[r²SCAN on r²SCAN+rVV10 geometries] amorphous HfO2 with 6.7 OH per nm², surface Hf atom (bonded to 6 O, and to O of the adsorbate; 3.1 Å below the adsorbate-free surface's top heavy atom) beside reacted BuPO3H2 (split into C4H10O3P (on Hf) and H (on O)), coverage 0.42 per nm² (remark: one small patch, and a learned potential made the glass; other products may be lower): net Bader charge of the hafnium atom in the ground state = 2.70 e, Bader charge of Hf with the core hole (hole charge included) = 2.85 e
[r2SCAN] cubic CoSi2 (space group Fm-3m), hafnium-on-silicon substitution (Hf_Si): Bader charge on Hf = 1.57 e, Hf magnetic moment = 0 μB, trace of the relaxation volume tensor = 11.5 Å3, minimum Hf-Co distance = 2.41 Å, minimum Hf-Si distance = 2.74 Å
[r2SCAN] an extra Hf atom in amorphous Ti38B25N37, relaxed from the largest voids, mean over sites (remark: a learned potential made the glass): Bader effective charge of Hf at its stable site, positive for electron loss = 2.03 e, VB(Hf), relaxed site = 11.7 Å3, atomic magnetic moment of Hf at a local energy minimum = 0 μB, nearest-neighbor distance of Hf in the relaxed structure = 2.09 Å
[r²SCAN on r²SCAN+rVV10 geometries] a-Si3N4 with 4.3 F/nm² and 4.3 NH/nm², Hf atom (bonded to 4 N, and to N of the surface) of intact adsorbed Hf(NMe2)4, coverage = 0.86/nm2 (remark: one small patch, and a learned potential made the glass; the surface is metastable, as it has a lower form): net Bader charge of the hafnium atom in the ground state = 2.36 e, Bader charge of Hf with the core hole (hole charge included) = 2.35 e, gain in QTAIM electron population of the adsorbate due to the core hole (exaggerates the charge transfer) = 0.16
[r²SCAN on r²SCAN+rVV10 geometries] adsorbate-free cubic-phase TaN(100) with structural distortion, Hf atom (bonded to 4 N, and to N of the surface) of intact adsorbed Hf(NMe2)4, coverage = 0.65/nm2 (remark: the thin slab distorts; the surface is metastable, as it has a lower form): net Bader charge of the hafnium atom in the ground state = 2.30 e, Bader charge of Hf with the core hole (hole charge included) = 2.06 e, gain in QTAIM electron population of the adsorbate due to the core hole (exaggerates the charge transfer) = 1.06
[r²SCAN on r²SCAN+rVV10 geometries] bare Ir(111), Hf atom (bonded to 4 N, and to 2 Ir of the surface) of intact adsorbed Hf(NEtMe)4, coverage 0.63 per nm²: net Bader charge of the hafnium atom in the ground state = 2.28 e, Bader charge of Hf with the core hole (hole charge included) = 2.17 e, gain in QTAIM electron population of the adsorbate due to the core hole (exaggerates the charge transfer) = 0.84
[r2SCAN] wurtzite AlN (space group P63mc), Hf on Al's site next to Zn on Al's site, charge 0, atom: Hf with 4 N at 2.00 to 2.04 Å, part of the defect: net Bader charge on Hf in the ground state = 2.24 e
[r2SCAN] Hf interstitial in a-MoN, initially placed in the largest voids and relaxed, averaged over sites (remark: a learned potential made the glass): Bader effective charge of Hf at the easiest hop's saddle, positive for electron loss = 2.10 e, volume of the Bader basin of Hf at the easiest hop's saddle = 11.7 Å3, magnetic moment of Hf at the easiest hop's saddle = 0 μB, dNN(Hf) at the saddle point of the lowest-barrier hop = 2.08 Å